Computed values

ZnTa3Te6 [P6322], (0001) surface | r²SCAN | work function φ 4.39 eV